Calculated properties

We ran PBEsol+D3(BJ) on orthorhombic ordered MgZnSn0.5Si0.5O4 (Imm2, No. 44) and found that its computed VBM–CBM gap is 1.92 eV.